DFT results

At the HSE06 on r2SCAN geometries level, a Zn atom (neighbours O at 1.94, 1.95, 2.05, 2.28 and 2.28 Å; nearest metal Zn at 2.76 Å; 4.37 Å from the defect) at an O vacancy (charge +1; the missing O was bonded to 2 Ga and 1 Zn; nearest metals Ga at 1.6 Å, Zn at 2.6 Å, Ga at 2.7 Å, Ga at 3.1 Å and Zn at 3.2 Å) in a-Ga-Zn-O (cation ratio Ga:Zn = 1:1) (remark: a learned potential made the glass; this form is never the stable one in HSE06) shows a s contribution to the local spin moment in the PAW sphere of 0.003 electrons, a p-projected spin density integrated over the atomic PAW sphere of 0.002 electrons and a l = 2 spin population in the atom's PAW augmentation sphere of 0.001 electrons.

At the r²SCAN level, an O atom (neighbours Zn at 2.03 Å (which has 4 O), In at 2.12 Å (5 O), Zn at 2.15 Å (5 O), In at 2.16 Å (6 O); 4.91 Å from the defect) at an O vacancy (charge +1; the missing O was bonded to 1 Ga and 2 Zn; nearest metals Ga at 1.8 Å, Zn at 1.9 Å, Zn at 2.2 Å, Zn at 3.2 Å and Zn at 3.5 Å) in low-density a-InGaZnO₄ (ρ = 5.53 g/cm³) (remark: a learned potential made the glass; this form is never the stable one in HSE06) shows a s contribution to the local spin moment in the PAW sphere of 0.008 electrons and a p-projected spin density integrated over the atomic PAW sphere of 0.082 electrons.

At the LAK on r2SCAN geometries level, an O atom (neighbours Ga at 1.89 Å (which has 5 O), In at 2.09 Å (5 O), In at 2.16 Å (4 O); 2.68 Å from the defect) at an O vacancy (charge +1; the missing O was bonded to 1 In and 2 Ga; nearest metals In at 2.1 Å, Ga at 2.1 Å, Ga at 2.8 Å, Ga at 3.2 Å and Ga at 3.3 Å) in a-InGaZnO (In:Ga:Zn = 1:3:2) (remark: a learned potential made the glass; it may ionize in a larger cell; this form is never the stable one in HSE06) shows a s contribution to the local spin moment in the PAW sphere of 0.011 electrons and a p-projected spin density integrated over the atomic PAW sphere of 0.044 electrons.

According to HSE06 on r2SCAN geometries, an O atom (neighbours In at 2.15 Å (which has 4 O), In at 2.17 Å (5 O), In at 2.23 Å (4 O); 4.99 Å from the defect) with the most spin in its sphere at an O vacancy (charge +1; the missing O was bonded to 2 In and 2 Zn; nearest metals Zn at 2.1 Å, Zn at 2.2 Å, In at 2.3 Å, In at 2.6 Å and Zn at 3.3 Å) in a-In-Zn-O (cation ratio In:Zn = 1:2) (remark: a learned potential made the glass; it may ionize in a larger cell; this form is never the stable one in HSE06) has a s contribution to the local spin moment in the PAW sphere of 0.015 electrons and a p-projected spin density integrated over the atomic PAW sphere of 0.146 electrons.

At the LAK on r2SCAN geometries level, a Ga atom (neighbours O at 1.84, 1.85 and 1.87 Å; nearest metal Ga at 2.75 Å; 1.77 Å from the defect) with the most spin in its sphere at an O vacancy (charge +1; the missing O was bonded to 2 In and 2 Ga; nearest metals Ga at 1.8 Å, In at 2.1 Å, In at 2.2 Å, Ga at 2.5 Å and Ga at 3.8 Å) in amorphous In-Ga oxide (In:Ga = 1:2) (remark: a learned potential made the glass; this form is never the stable one in HSE06) shows a s contribution to the local spin moment in the PAW sphere of 0.079 electrons, a p-projected spin density integrated over the atomic PAW sphere of 0.091 electrons and a l = 2 spin population in the atom's PAW augmentation sphere of 0.012 electrons.

According to LAK on r2SCAN geometries, an In atom (neighbours O at 2.07, 2.11, 2.12, 2.17 and 2.32 Å; nearest metal Zn at 3.05 Å; 4.99 Å from the defect) at an O vacancy (charge +1; the missing O was bonded to 2 In and 1 Zn; nearest metals In at 2.0 Å, Zn at 2.1 Å, In at 2.2 Å, In at 3.1 Å and In at 3.3 Å) in a-In-Zn-O (cation ratio In:Zn = 1:1) (remark: a learned potential made the glass; it may ionize in a larger cell; this form is never the stable one in HSE06) has a s contribution to the local spin moment in the PAW sphere of 0.002 electrons, a p-projected spin density integrated over the atomic PAW sphere of 0.001 electrons and a l = 2 spin population in the atom's PAW augmentation sphere of 0.001 electrons.

According to r²SCAN, a Ga atom (neighbours O at 1.94, 1.94, 2.00 and 2.09 Å; nearest metal Zn at 2.90 Å; 1.97 Å from the defect) with the most spin in its sphere at an O vacancy holding two H (charge +1; as H2; the missing O was bonded to 1 In, 1 Ga and 1 Zn; nearest metals Ga at 2.0 Å, Zn at 2.0 Å, In at 2.9 Å, Ga at 3.1 Å and Ga at 3.2 Å) in a-InGaZnO (In:Ga:Zn = 1:2:1) (remark: a learned potential made the glass; this form is never the stable one in HSE06) has a s contribution to the local spin moment in the PAW sphere of 0.106 electrons, a p-projected spin density integrated over the atomic PAW sphere of 0.108 electrons and a l = 2 spin population in the atom's PAW augmentation sphere of 0.007 electrons.

At the HSE06 on r2SCAN geometries level, an In atom (neighbours O at 2.14, 2.14, 2.15, 2.16 and 2.18 Å; nearest metal Zn at 2.93 Å; 4.56 Å from the defect) at an O vacancy (charge +1; the missing O was bonded to 2 In and 1 Zn; nearest metals In at 2.0 Å, In at 2.1 Å, Zn at 2.3 Å, Zn at 2.9 Å and Ga at 3.6 Å) in a-InGaZnO (In:Ga:Zn = 2:1:2) (remark: a learned potential made the glass; it may ionize in a larger cell; this form is never the stable one in HSE06) shows a s contribution to the local spin moment in the PAW sphere of 0.004 electrons, a p-projected spin density integrated over the atomic PAW sphere of 0.000 electrons and a l = 2 spin population in the atom's PAW augmentation sphere of 0.000 electrons.

According to LAK on r2SCAN geometries, a Zn atom (neighbours O at 1.92, 1.94, 1.96 and 2.12 Å; H at 1.73 Å; nearest metal In at 2.93 Å; 1.73 Å from the defect) at interstitial H (charge 0; as H on metal; nearest metals Zn at 1.7 Å, In at 2.5 Å, Ga at 2.6 Å, In at 2.7 Å and In at 2.7 Å) in a-InGaZnO (In:Ga:Zn = 2:1:1) (remark: a learned potential made the glass; this form is never the stable one in HSE06) has a s contribution to the local spin moment in the PAW sphere of -0.017 electrons, a p-projected spin density integrated over the atomic PAW sphere of -0.013 electrons and a l = 2 spin population in the atom's PAW augmentation sphere of 0.116 electrons.

According to HSE06 on r2SCAN geometries, an In atom (neighbours O at 2.10, 2.14, 2.20, 2.23 and 2.25 Å; nearest metal In at 3.07 Å; 3.64 Å from the defect) at interstitial H (charge 0; as H on metal; nearest metals Zn at 1.7 Å, Zn at 2.4 Å, In at 2.8 Å, In at 3.1 Å and Zn at 3.2 Å) in amorphous In-Zn oxide (In:Zn = 2:1) (remark: a learned potential made the glass; the structure isn't a minimum in HSE06; this form is never the stable one in HSE06) has a s contribution to the local spin moment in the PAW sphere of -0.001 electrons, a p-projected spin density integrated over the atomic PAW sphere of 0.000 electrons and a l = 2 spin population in the atom's PAW augmentation sphere of 0.000 electrons.

At the HSE06 on r2SCAN geometries level, a Ga atom (neighbours O at 1.90, 1.92, 1.95, 1.99 and 2.01 Å; nearest metal Ga at 2.83 Å; 4.2 Å from the defect) at interstitial H (charge 0; as H on metal; nearest metals Ga at 1.8 Å, Ga at 2.2 Å, Ga at 2.6 Å, Ga at 2.8 Å and Ga at 3.4 Å) in a-Ga₂O₃ (remark: a learned potential made the glass; this form is never the stable one in HSE06) shows a s contribution to the local spin moment in the PAW sphere of 0.000 electrons, a p-projected spin density integrated over the atomic PAW sphere of 0.001 electrons and a l = 2 spin population in the atom's PAW augmentation sphere of 0.001 electrons.

According to LAK on r2SCAN geometries, an O atom (neighbours Ga at 1.85 Å (which has 4 O), Ga at 1.86 Å (5 O), Zn at 2.05 Å (4 O); H at 2.14 Å; 2.14 Å from the defect) at interstitial H (charge 0; as H on metal; nearest metals Zn at 1.8 Å, Ga at 2.7 Å, Zn at 2.9 Å, In at 2.9 Å and In at 3.2 Å) in amorphous In-Ga-Zn oxide (In:Ga:Zn = 1:1:2) (remark: a learned potential made the glass; the structure isn't a minimum in HSE06; this form is never the stable one in HSE06) has a s contribution to the local spin moment in the PAW sphere of 0.006 electrons and a p-projected spin density integrated over the atomic PAW sphere of 0.077 electrons.

At the LAK on r2SCAN geometries level, an In atom (neighbours O at 2.08, 2.13, 2.14 and 2.15 Å; nearest metal Ga at 3.08 Å; 1.92 Å from the defect) at an O vacancy (charge +1; the missing O was bonded to 4 In; nearest metals In at 1.9 Å, In at 2.1 Å, In at 2.3 Å, In at 2.8 Å and Zn at 3.8 Å) in amorphous In-Ga-Zn oxide (In:Ga:Zn = 3:1:1) (remark: a learned potential made the glass; the structure isn't a minimum in HSE06; this form is never the stable one in HSE06) shows a s contribution to the local spin moment in the PAW sphere of 0.030 electrons, a p-projected spin density integrated over the atomic PAW sphere of 0.032 electrons and a l = 2 spin population in the atom's PAW augmentation sphere of 0.011 electrons.

According to r²SCAN, an O atom (neighbours Ga at 1.83 Å (which has 4 O), In at 2.20 Å (6 O), In at 2.27 Å (6 O); H at 2.10 Å; 2.1 Å from the defect) at interstitial H (charge 0; as H on metal; nearest metals In at 2.3 Å, Ga at 2.3 Å, In at 2.4 Å, Ga at 2.4 Å and Ga at 2.9 Å) in a-InGaZnO (In:Ga:Zn = 2:2:1) (remark: a learned potential made the glass; this form is never the stable one in HSE06) has a s contribution to the local spin moment in the PAW sphere of 0.008 electrons and a p-projected spin density integrated over the atomic PAW sphere of 0.106 electrons.

According to LAK on r2SCAN geometries, a Zn atom (neighbours O at 1.93, 1.98, 2.02 and 2.19 Å; H at 1.80 Å; nearest metal Zn at 2.85 Å; 1.8 Å from the defect) at interstitial H (charge 0; as H on metal; nearest metals Zn at 1.8 Å, Zn at 1.8 Å, Ga at 2.4 Å, Ga at 2.7 Å and Zn at 3.0 Å) in a-InGaZnO (In:Ga:Zn = 1:3:6) (remark: a learned potential made the glass; the structure isn't a minimum in HSE06; this form is never the stable one in HSE06) has a s contribution to the local spin moment in the PAW sphere of -0.008 electrons, a p-projected spin density integrated over the atomic PAW sphere of -0.005 electrons and a l = 2 spin population in the atom's PAW augmentation sphere of 0.060 electrons.

According to HSE06 on r2SCAN geometries, an O atom (neighbours Ga at 1.84 Å (which has 3 O), Zn at 1.92 Å (4 O), Zn at 2.16 Å (4 O); 3.21 Å from the defect) at an O vacancy (charge +1; the missing O was bonded to 1 Ga and 3 Zn; nearest metals Ga at 1.6 Å, Zn at 2.3 Å, Zn at 2.4 Å, Zn at 2.5 Å and Ga at 3.5 Å) in a-Ga-Zn-O (cation ratio Ga:Zn = 1:2) (remark: a learned potential made the glass; this form is never the stable one in HSE06) has a s contribution to the local spin moment in the PAW sphere of 0.005 electrons and a p-projected spin density integrated over the atomic PAW sphere of 0.059 electrons.